According to hybrid DFT (HSE06), orthorhombic NO2ScZn2 (Cmc21) (on the lattice of Zn2GaNO2) has a calculated energy band gap of 3.8 eV.
According to DFT (r2SCAN), monoclinic AuClCsF2 (C2/m) has a calculated energy band gap of 1.6 eV.
At the DFT (PBEsol) level, hexagonal HfN6Ti5 (P-6m2) shows an atomic volume of 10 A^3/atom.
At the PET-OMAD-S (machine-learned potential) level, orthorhombic CdHgTe3Zn (Imm2) (remark: without LO-TO splitting) shows a highest-frequency Γ mode without LO–TO splitting of 174 cm^-1.
At the DFT (PBEsol) level, monoclinic HfMg2N4Ti (P2/m) (+0.5% uniaxial strain along [001]) shows a ΔE vs. the undeformed cell of 0.316 meV per atom and an applied uniaxial stress (σ > 0 for tension) of 2.139 GPa.
According to hybrid DFT (HSE06), trigonal Al2AsGa2N3 (P3m1) (+3% biaxial strain in the (0001) plane, other dimensions held) has a calculated energy band gap of 0.0 eV.
At the MACE-MPA-0 (machine-learned potential) level, tetragonal CaPd2Ti (P4/mmm) shows a G_VRH of 34.20 GPa, a Young's modulus E in the Hill approximation of 89.41 GPa, a single-crystal elastic constant C11 of 111.2 GPa, a single-crystal elastic constant C12 of 56.98 GPa, a single-crystal elastic constant C13 of 54.34 GPa and a single-crystal elastic constant C33 of 146.0 GPa.
At the hybrid DFT (HSE06) level, tetragonal Pt2ScSrZn (I-4m2) shows a formation energy from the elements of -1.0 eV atom⁻¹.
At the AM05 level, orthorhombic BO2SeY (Cmc21) shows an atomic volume of 19 A^3/atom.
At the hybrid DFT (HSE06) level, CsBrF2 (R-3m) (-1.5% biaxial strain in the (0001) plane) shows a calculated energy band gap of 4.7 eV.
At the DFT (r2SCAN) level, trigonal magnesium metaphosphate (P-31m) shows an average electron effective mass of 0.46 mₑ.
At the DFT (PBEsol) level, rhombohedral CdSbTeTl (R3m) shows an atomic volume of 36 A^3/atom.